{"compound": "Ag2Cu3Al", "space_group": "P2/m", "method": "HSE12", "mean density of states in a window of roughly ±0.2 eV centred on E_F [states/eV per atom]": 0.194}
{"compound": "Cu5Si2S7", "space_group": "C2", "system": "neutral N interstitial, 28-atom cell, from the pure elements", "method": "DFT-PBEsol", "remark": "doubtful: it relaxed to a cell whose proportions differ from the given one's by over 8%", "defect formation energy [eV]": 1.9}
{"compound": "MoTlOI4", "space_group": "C2", "system": "sheet, N = 3 layers", "method": "r2SCAN+rVV10", "remark": "not the ground state", "E_vac − E_VBM [eV]": 5.6}
{"compound": "TiVO4", "space_group": "Imm2", "method": "HSEsol", "calculated band-gap energy [eV]": 1.0}
{"compound": "Y2ScN3", "space_group": "P-3m1", "system": "(11-20)-oriented surface, film 5.0 angstroms in thickness", "method": "HSEsol", "calculated E_g^dir [eV]": 0.769}
{"compound": "Pt5Ni4", "space_group": "C2/m", "method": "PET-OMat-S (machine-learned potential)", "enthalpy of formation [eV per atom]": -0.1}
{"compound": "In3Al2P5", "space_group": "C2/m", "system": "(010) surface, 5.6 Å film", "method": "DFT-PBEsol", "mean density of states in a window of roughly ±0.2 eV centred on E_F [states/eV per atom]": 0.477}
{"compound": "W2Mo8Cr", "space_group": "C2/m", "method": "HSE12", "mean density of states in a window of roughly ±0.4 eV centred on E_F [states/eV per atom]": 0.406}
{"compound": "VNi", "system": "(110) film, ~9 Å thick ({100} of the parent cubic lattice), outermost Ni replaced by Co", "method": "DFT-PBEsol", "work function φ [eV]": 4.5}
{"compound": "ordered BaS0.25Se0.75", "space_group": "R-3m", "system": "(11-20)-oriented surface, film 9.2 angstroms in thickness", "method": "SOGGA", "E_vac − E_CBM [eV]": 2.0}
{"compound": "In3Al2AsSb4", "space_group": "I-4m2", "method": "DFT-PBEsol", "enthalpy of formation [eV per atom]": -0.1}
{"compound": "CoAl11", "space_group": "P-3m1", "system": "neutral B at an interstitial site, supercell size: 48 atoms, chemical potential limit: Co-rich", "method": "MS0", "remark": "doubtful: it includes the strain energy of another functional's geometry", "defect formation energy [eV]": 0.8}
{"compound": "Ca2Al2O5", "space_group": "Ima2", "system": "Co substituting for Ca, 1 in 8", "method": "DD-r2SCANH", "calculated largest spacing between adjacent energy levels near the Fermi level [eV]": 6.885, "calculated energy of the lowest unoccupied state relative to the highest occupied state [eV]": 6.885, "net μ_spin per cell [μB]": 3, "largest atomic spin magnetic moment [μB]": 2.752}
{"compound": "V2Ru3", "space_group": "I4/mmm", "method": "LAK", "mean density of states in a window of roughly ±0.4 eV centred on E_F [states/eV per atom]": 0.754}
{"compound": "α-SnSe", "space_group": "Pnma", "system": "sheet, 3 layers", "method": "MS2", "effective mass of electrons [m₀]": 0.17}
{"compound": "ordered Si0.5Ge0.25Sn0.25", "space_group": "R3m", "system": "neutral Ge vacancy (site 1 of 2), 32-site supercell, all Δμ = 0 relative to the elemental phases", "method": "PET-OMat-S (machine-learned potential)", "defect formation energy [eV]": 1.7}
{"compound": "Pt8Cu3Ag", "space_group": "P-4m2", "method": "DFT-HSE06", "remark": "doubtful: it includes the strain energy of another functional's geometry", "energy relative to the composition-weighted average of Pt2Ag and Pt2Cu in their Fd-3m forms [meV atom⁻¹]": 2.537}
{"compound": "Mg2Rh2Si", "space_group": "P4/mbm", "method": "DFT-PBEsol", "enthalpy of formation [eV per atom]": -0.6}
{"compound": "ordered HgS0.25Se0.75", "space_group": "Pmm2", "system": "As substitutional on Se (site 1 of 2), 1/12 substitution", "method": "DFT-r2SCAN", "lattice parameter a [Å]": 4.304, "b-axis lattice constant [Å]": 8.616, "length of lattice vector c [Å]": 6.151, "average distance from the dopant site to its 4 nearest neighbors [Å]": 2.552, "ΔV/V (per-atom volumes) [%]": -0.441}
{"compound": "LaAuZnAs2", "space_group": "P3m1", "system": "(11-20)-oriented surface, film 4.3 angstroms in thickness", "method": "DFT-PBEsol", "E_vac − E_CBM [eV]": 3.0}
{"compound": "Zr2MoN3", "space_group": "C2/m", "system": "(100)-oriented surface, film 17.1 angstroms in thickness", "method": "DFT-r2SCAN", "surface energy γ [J/m^2]": 2.5}
{"compound": "Al4PAs2Sb", "space_group": "I-42m", "system": "Ga substitutional on Al, 1/16 substitution", "method": "rMS-RPBEl", "calculated largest spacing between adjacent energy levels near the Fermi level [eV]": 1.411, "calculated energy of the lowest unoccupied state relative to the highest occupied state [eV]": 1.411}
{"compound": "LiZrRhSn", "space_group": "F-43m", "system": "neutral Rh vacancy, calculated in a cell of 32 atoms", "method": "DFT-r2SCAN", "mean outward displacement of first-shell atoms from the defect site [Å]": -0.082, "largest host-atom relaxation distance [Å]": 0.098}
{"compound": "Mg6LaSc", "space_group": "P4/mmm", "method": "DFT-PBEsol", "mean density of states in a window of roughly ±0.4 eV centred on E_F [states/eV per atom]": 0.561}